transition-state theory on HSE06-D3(BJ)//r²SCAN+rVV10 with a ωB97M-V cluster correction predicts that the etch step (*O)3Si(CH3) + HF(g) + HF(g) → (*O)3SiF + CH4(g) + HF(g) (HF replacing CH3, with a second HF as the proton's relay) on α-cristobalite SiO2(101) with 4.9 Si-CH3 per nm² (1.63 nm² cell) (remark: r2SCAN+rVV10 missed its lab check on barriers) has a log10 of the rate constant in s⁻¹ for passage from the adsorbed state through the TS at 25 °C of -26.8, a log10 of the rate constant in s⁻¹ for passage from the adsorbed state through the TS at 250 °C of -10.4 and a log10 of the rate constant in s⁻¹ for passage from the adsorbed state through the TS at 600 °C of -1.8.